First-principles data

[optPBE-vdW] WMo4Se10 [Cm], two-dimensional crystal, 1-layer-thick film (remark: doubtful: it includes the strain energy of another functional's geometry): formation energy from the elements = -0.55 eV/atom
[MACE-MPA-0 (machine-learned potential)] La4YSn3 [I4/mcm]: formation energy from the elements = -0.74 eV/atom